Ti(NH3)Cl adsorbed on N/Ti-terminated TiN(100)
functional: optB88-vdW//rev-vdW-DF2
remark: the same calculation in rev-vdW-DF2 missed its lab check
formation energy w.r.t. Ti(s) + HCl(g) + NH3(g) + H2(g): -2.01 eV

Ge, Hg_Ge, total magnetic moment 1 μB for q = -1 and 0 μB for q = -2
functional: r²SCAN
remark: the carrier changes its orbital on the way; depends on the cell's size; from an extrapolated curve; such barriers missed their lab check, and real ones can be far lower
ΔE_b for hole capture, q = -2 (classical, from potential energy curves along the configuration coordinate): 0.63 eV

Σ33 [1-10](441) symmetrical tilt grain boundary in face-centered cubic aluminum
functional: r²SCAN
maximum interstitial hole radius (hole center to nearest nucleus): 2.20 angstrom

non-crystalline In–Ga–Zn oxide with [In]:[Ga]:[Zn] = 1:2:1, O atom (bonded to 1 In, 2 Ga and 1 Zn at 1.85 to 2.24 Å) (the higher in coupling of 2 such), pristine structure from quench run 1
functional: HSE06 on r²SCAN geometries
remark: such values missed their lab check; a learned potential made the glass; the sign means little, as η is near 1
¹⁷O quadrupole coupling constant (C_Q): 2.91 MHz

gaseous C2F5, name: pentafluoroethyl radical
functional: B2GP-PLYP-D3(BJ)//ωB97X-D3(BJ)
adiabatic IP: 9.29 eV
adiabatic electron affinity (EA_a): 1.80 eV

Mg in place of Al at the 180° domain wall on (10-10) in wurtzite AlN, the zigzag inversion boundary IDB*, at +4% biaxial strain across the polar axis, charge -1, one defect per 94 Å² of wall, wall moving held flat
functional: r²SCAN on r²SCAN+rVV10 geometries
remark: not checked against measurements
domain-wall propagation barrier in the absence of the defect, at equal wall area: 2.039 eV

3C-SiC (F-43m) with Te on 6.25% of the C sites (3.0×10²¹ cm⁻³), periodic array of neutral dopants, at the undoped r2SCAN lattice, no spin-orbit coupling
functional: LAK on r²SCAN geometries
remark: not checked against measurements
no. of mobile electrons per dopant atom: 2

adsorbed SiH3 on bare Cu(111), molecular adsorption, coverage 1.14 nm⁻²
functional: RPBE
remark: the same calculation in r2SCAN+rVV10 missed its lab check
adsorption energy E_ads (negative = exothermic): -1.69 eV